Computed values

## Si(100)-(2×1) with every dimer capped by one OH and one H, the OH groups aligned on one side of the row, N atom (in C3HCoNO4; bonded to H, O and Co, and to Si of the surface) of reacted Co(CO)3(NO) (turned into C3HCoNO4 (with H from the slab, on Si)), 0.85 nm⁻² coverage
r²SCAN on r²SCAN+rVV10 geometries results
remark: the surface is metastable, as it has a lower form; other products may be lower; less sure, as electrons probably drifted into a level that the hole pulls down
Bader charge of N (with the core hole, counting its charge): -0.99 e
adsorbate's gain of Bader electrons with the core hole (which overstates the charge transfer): 0.27

## beta-ZrF4 (100), ligand transfer F* + HCOOH → HCOO* + HF, which hands HCOO to a top Zr atom (originally bonded to 6 F), 1.54 nm² surface cell
r²SCAN+rVV10 results
remark: the saddle may be that of another motion
Bader charge of the reacting Zr atom at the transition state: 2.87 e
Bader charge of the reacting F atom at the transition state: -0.76 e
Bader charge of the reacting H atom at the transition state: 0.78 e

## α-cristobalite SiO2(101) surface with 4.9 single silanol groups per nm², Ge atom (in GeH3O3; bonded to 2 H and O, and to O of the surface) of the adsorbed product of the step O-GeH3* + O3 → O-GeH2(OOOH)* (earlier: Ge2H6 binds at O-H and loses GeH3 as GeH4; GeH3 = germyl), 0.61 nm⁻² coverage
PBEsol ΔSCF on r²SCAN+rVV10 geometries results
remark: its lab check passed, but had no case like this; a 3p hole stands in for the 3d one; the product may have lower forms
core-level Ge 3d5/2 binding energy (from the vacuum level of the adsorbate-free surface, calibrated to one measured line): 37.52 eV

## clean rhodium (111) surface, ordered monolayer of C6H6O (R-OH → RO* + ½ H2, R = phenyl), Γ = 4.6 molecules nm⁻², 2/cell
rev-vdW-DF2 results
remark: this kind of calculation missed its lab check
monolayer thickness (from the uncoated surface's top atom to the molecules', not counting H): 5.0 Å

## the reaction Ir(CH2CHCHCH2)(Cp)* → Ir(CH2CHCHCH2)* + (Cp)* on Ir(211) precovered with 7.7 O per nm², 1.82 nm² cell
RPBE//rev-vdW-DF2 results
remark: the barrier may be too high, as the path starts above the reactants' lowest state; DFT didn't follow the whole path
energy of the transition state relative to the gas-phase reactant: 3.32 eV

## rhombohedral ZnInGaO4 (R3m, rhombohedral), vacancy on O's site, ordered model, O site with 1 Ga and 3 Zn nearest neighbors, neutral defect density 1e20 cm⁻³, isotropic average
PBEsol (partly with r²SCAN force constants) + T-matrix and Boltzmann transport results
remark: the same calculation in r2SCAN missed its lab check; the real, disordered material conducts heat much less well; probably a little high, from the phonon mesh; a lower structure may have been missed; this charge state may not be the stable one
added thermal resistivity at 300 K: 14 m K/kW

## F-terminated m-ZrO2(-111) (18.0 F nm⁻²), reaction Zr(acac)3* + F* + Sn(acac)2(g) → Zr(acac)4* + SnF(acac)(g) at a top Zr atom (originally bonded to 6 F; already out on the surface, 6.4 Å from its lattice site), reconstructed surface, 1.33 nm² cell
HSE06-D3(BJ)//r²SCAN+rVV10 results
remark: not checked against measurements; a state may be metastable; crowded by its periodic images; the surface has many rebuilt forms, and lower ones may exist; the surface is metastable, as it has a lower form
reaction energy of the ligand's uptake: 0.46 eV

## the reaction Mo(CH2CHCH2)Cp(CO)2* → Mo(cyclo[CCHCHCHCH])(CH2CHCH2)(CO)2* + H* on Mo(321) precovered with 1.8 (Cp) per nm², 1.67 nm² cell
optB88-vdW//rev-vdW-DF2 results
remark: the same calculation in rev-vdW-DF2 missed its lab check on clean surfaces' barriers
energy of the transition state relative to the gas-phase reactant: -3.71 eV

## amorphous In-Zn oxide (In:Zn = 5:1), Zn atom (neighbours O at 1.89, 1.98 and 2.02 Å; H at 1.69 Å; nearest metal In at 2.88 Å; 1.69 Å from the defect) at interstitial H (charge -1; as H on metal; nearest metals Zn at 1.7 Å, In at 2.0 Å, Zn at 2.5 Å, Zn at 3.2 Å and In at 3.3 Å)
DFT-r2SCAN results
remark: not checked against measurements; a learned potential made the glass; usually not the lowest form at this charge; without the cell's charged background, about 0.2 eV higher per unit of positive charge; with the core hole its sign may differ
initial-state Zn 1s binding-energy shift (relative to its element's mean in the defect-free film): 0.15 eV
initial-state Zn 1s binding-energy shift (relative to the same atom without the defect): 0.14 eV

## a-InGaZnO (In:Ga:Zn = 2:1:1), O atom (of a hydroxyl; neighbours Zn at 2.10 Å (which has 4 O), In at 2.21 Å (5 O), In at 2.28 Å (5 O); H at 1.007 Å; 1.01 Å from the defect) at interstitial H (charge +1; as a hydroxyl; nearest metals Ga at 2.5 Å, Zn at 2.6 Å, In at 2.7 Å, Zn at 2.8 Å and In at 3.0 Å), 1 eV broadening, energies calibrated against the measured ZnO peak
r²SCAN with half a core hole results
remark: not checked against measurements; a learned potential made the glass; includes a lasting rearrangement of the glass
peak cross-section of the O K-edge absorption (1st of 3 peaks): 0.81 Mb
peak cross-section of the O K-edge absorption (2nd of 3 peaks): 1.34 Mb
peak cross-section of the O K-edge absorption (3rd of 3 peaks): 0.49 Mb

## amorphous SiO2 with one OH group to six Si (modelled as Si36O75H6), one Cl2 molecule, at one cell's bottleneck, in a ring of 11 Si and 11 O atoms, centred 2.07 Å from the nearest atom of the undisturbed glass, closest contact Cl to O 2.68 Å
transition-state theory on r²SCAN+rVV10 results
remark: not checked against measurements; the glass is a bond-switching model; counted from a lower form of the glass; a lower path may be missing; uncertain by an order of magnitude or more; a real film may be far more permeable
log10 of the permeability in mol/(m s Pa) (that cell's, dilute gas, 200 °C): -37.9
log10 of the permeability in mol/(m s Pa) (that cell's, dilute gas, 400 °C): -31.4

## cubic diamond (C), substitutional Pt, overall spin moment 3 μB when the defect charge is -1, 2 μB when it is -2
HISS results
remark: such values missed their lab check
relaxation energy (charge -1, from the geometry of charge -2): 0.22 eV
Huang Rhys factor (charge -1, from the geometry of charge -2): 7.6
effective phonon energy (charge -1, along the -1/-2 configuration coordinate): 29 meV
relaxation energy (charge -2, from the geometry of charge -1): 0.22 eV
Huang Rhys factor (charge -2, from the geometry of charge -1): 7.5
effective phonon energy (charge -2, along the -1/-2 configuration coordinate): 30 meV